1. RuAl (Pm3̄m, no. 221), substitutional Cd impurity at the Ru site, rich limits from the elemental reference phases or the onset of spontaneous vacancy formation, neglecting secondary compound phases: optB86b-vdW on r2SCAN geometries (remark: not checked against measurements) heat of solution of bulk cadmium at the Ru-rich limit 1.01 eV, heat of solution of bulk cadmium at the Al-rich limit -0.25 eV
2. SiH₃SiHSiH₃ adsorbed on (112)-oriented, Si-terminated tetragonal MoSi₂ after prior adsorption of 6.5 Br atoms/nm², 1.24 nm² of surface per periodic cell: rev-vdW-DF2 (remark: the surface itself rearranges; the layer rearranges into a higher form than its reference, and a lower one may exist; the layer has a lower arrangement that the search missed) sum of net atomic Bader charges over the adsorbate 0.10 e, change in work function due to adsorption -0.24 eV, highest unscaled harmonic adsorbate frequency ω_max 2177 1/cm
3. rutile TiO₂, substitutional Hf impurity at the Ti site: DFT (r2SCAN) (remark: this charge state isn't settled) Hf–O nearest-neighbour bond length for charge +2 1.97 Å, Hf off-site displacement, q = +2 0.10 Å
4. bare (0001) face of beta-Si₃N₄, F atom (bonded to C, and to Si of the surface) of intact adsorbed hexafluorobutadiene, at a coverage of 0.67/nm²: r2SCAN+rVV10 (remark: the surface is metastable, as it has a lower form; at best metastable, as a reacted form is lower) F–C bond length 1.45 Å, adsorbate–surface F–Si bond length 1.83 Å, vertical distance above the highest heavy atom of the adsorbate-free surface 1.2 Å
5. Si (Fd-3m), interstitial Ca at the Lomer edge dislocation, Burgers vector 1/2⟨110⟩, line along ⟨110⟩, glide plane (001), core structure: 5/7 ring, one defect per 15.4 Å of line: DFT (r2SCAN) (remark: this method missed its lab check; the crystal between the cell's cores is strongly sheared) binding energy to the dislocation in charge state +2 (positive = attractive) 2.53 eV, binding energy to the dislocation in charge state +1 (positive = attractive) 2.64 eV
6. amorphous indium gallium zinc oxide with an atomic ratio of In:Ga:Zn = 1:3:6, Ga atom (bonded to 4 O; 3.50 Å from the defect) at interstitial H (charge -1; as H on metal; nearest metals Zn at 1.6 Å, Zn at 1.9 Å, Zn at 2.7 Å, Ga at 2.9 Å and Zn at 3.3 Å): DFT (r2SCAN) (remark: such values missed their lab check; a learned potential made the glass; usually not the lowest form at this charge; includes a lasting rearrangement of the glass) ⁷¹Ga quadrupole coupling C_Q (eQV_zz/h) 16.8 MHz, quadrupolar asymmetry parameter ηQ 0.84
7. C(ads) on Mo(110) precovered with acac (C5H7O2) at 2.3 ligands/nm², 1.75 nm² cell, acac: acetylacetonate: rev-vdW-DF2 (remark: this method missed its lab check on clean surfaces; the layer has a lower arrangement that the search missed; the clean surface's cell may differ in width) E_ads − E_ads(clean surface), positive if weaker -0.15 eV
8. InF3(01-12), ligand transfer F* + BCl3 → Cl* + BFCl2, which hands Cl to a top In atom (originally bonded to 6 F; already with 2 Cl in place of as many F), 1.17 nm² cell: HSE06-D3(BJ)//r2SCAN+rVV10 (remark: not checked against measurements; other bonds change too) ΔE_rxn (separated reactants → adsorbed products, before desorption) -1.22 eV
9. monoclinic HfO₂ (P2₁/c, no. 14), substitutional S impurity at the O site neighboring an O-site vacancy, charge -1, spin 1/2, on the O site with 3 Hf at a mean 2.08 Å and the O site with 3 Hf at a mean 2.08 Å, about C1 symmetry, nucleus: Hf with 5 O at 2.12 to 2.37 Å and 1 S at 2.37 Å, with the most spin: r2SCAN on HSE06 geometries (remark: this charge is never the stable one) spin-up minus spin-down electron count in the atom's Voronoi cell 0.382 electrons
10. wurtzite AlN (P63mc), Pt on Al's site, charge +1, spin 1, about C3v symmetry, nucleus: Al with 4 N at 1.88 to 1.94 Å, 3.22 Å from the atom with the most spin, mean of 3 alike: PBEsol on HSE06 geometries ²⁷Al quadrupolar coupling constant 3.65 MHz, spin-up minus spin-down electron count in the atom's Voronoi cell 0.005 electrons
11. a-Ga-Zn-O (cation ratio Ga:Zn = 1:1), Ga atom (bonded to 4 O; 3.67 Å from the defect) at interstitial H (charge -1; as a hydroxyl; nearest metals Ga at 2.5 Å, Ga at 2.6 Å, Zn at 2.6 Å, Zn at 2.9 Å and Zn at 3.4 Å): DFT (r2SCAN) (remark: such values missed their lab check; a learned potential made the glass; metals trap two of the electrons; includes a lasting rearrangement of the glass) ⁷¹Ga quadrupole coupling C_Q (eQV_zz/h) 16.2 MHz, quadrupolar asymmetry parameter ηQ 0.68
12. O dangling bond (backed by one Si) with added H near the interface of amorphous SiO2 on monolayer MoS2, d_int = 0.8 Å (in a-SiO₂, from interface #2): HSE06+D3(BJ) (remark: one site in one model; shallow levels aren't counted; a lower structure may be missing) equilibrium defect charge for any Fermi-level position within the band gap of monolayer MoS₂ 0.00 e
13. zinc-blende CdTe (F-43m), Sn on Cd's site, charge +2, atom: Te with 1 Sn at 2.81 Å and 3 Cd at 2.96 Å, 2.8 Å from the defect: r2SCAN ΔSCF (remark: such values missed their lab check, which had only other elements) ΔEB(Te 3d) relative to the perfect crystal 1.05 eV, Te 3d BE shift due to initial-state effects, relative to the perfect lattice 1.18 eV, core-hole screening component of the tellurium 3d XPS chemical shift vs. the defect-free crystal -0.13 eV
14. clean GaP(110) slab, etch step *GaCl + HCl(g) → *GaCl-Cl + H (on 1 P), where Cl is shared with Ga (HCl splitting its H-Cl bond; once the site has reacted with 1 HCl), simulation cell with a 1.25 nm² cross-section parallel to the surface: RPBE//r2SCAN+rVV10 (remark: not checked against measurements; a higher saddle may lie on the way; the saddle covers only a later part of the step) activation energy from the initial state 0.88 eV, relative energy of the transition state, with the separated reactants as zero -0.11 eV
15. heavily cerium-doped ZnO (P63mc, 2.78% of the zinc replaced, 1.2×10²¹ dopant atoms/cm³), supercell with periodic neutral dopants, lattice constants from r2SCAN for the undoped host, m site, no spin-orbit: TASK on r2SCAN geometries (remark: not checked against measurements; another form is close in energy, and other methods may prefer it; one dopant per cell can't show mixed charge states) free-electron density normalized to the dopant density (n/N_dop) 1
16. rutile SnO₂, substitutional Co impurity at the Sn site, global-minimum configuration found for each charge state: hybrid DFT (HSE06) (remark: the supercell may bias an open shell's anisotropy; not checked against measurements) ΔE^f (q = 0, hydrostatic, ΔV/V0 = -1.5%) -210 meV, ΔE^f (q = 0, hydrostatic, ΔV/V0 = +1.5%) 196 meV, strain-induced shift in formation energy under -2% in-plane biaxial strain on (001), charge state q = 0 -339 meV, strain-induced shift in formation energy under +2% in-plane biaxial strain on (001), charge state q = 0 269 meV, strain-induced shift in formation energy for charge state q = 0, uniaxial stress along [100], ε = -1% -32 meV, strain-induced shift in formation energy for charge state q = 0, uniaxial stress along [100], ε = +1% 32 meV